First-principles data

[DFT-r2SCAN] amorphous oxide with a metal composition of In:Ga:Zn = 2:1:1, nearest metal to an H on metal at an O vacancy holding one H (charge -1; with two electrons trapped on metals) (remark: such values missed their lab check, which had only other elements; a learned potential made the glass; most sites may ionize in a larger cell; some sites include a lasting rearrangement of the glass; most sites are probably less stable than at charge +1): size of the quadrupole coupling C_Q of ¹¹⁵In (mean over 10 sites where that is In) = 290 MHz, size of the quadrupole coupling C_Q of ¹¹⁵In (lowest of 10 sites where that is In) = 155 MHz, size of the quadrupole coupling C_Q of ¹¹⁵In (highest of 10 sites where that is In) = 420 MHz, scatter (1σ) of the size of the quadrupole coupling C_Q of ¹¹⁵In (over 10 sites where that is In) = 102 MHz, size of the quadrupole coupling C_Q of ¹¹⁵In (mean over the 6 sites where it's bonded to 4 O and 1 H) = 313 MHz, size of the quadrupole coupling C_Q of ¹¹⁵In (mean over the 4 sites where it's bonded to 5 O and 1 H) = 256 MHz